Computed values

When In on Hf's site next to Ti on Hf's site in monoclinic HfO2 (P21/c) (charge 0, spin 1/2, about C1 symmetry) is calculated with PBEsol on HSE06 geometries (remark: a lower, rearranged state exists), the sum of Hf atomic spin populations is -0.03 electrons, the sum of In atomic spin populations is 0.00 electrons, the sum of O atomic spin populations is 1.06 electrons and the sum of Ti atomic spin populations is -0.03 electrons.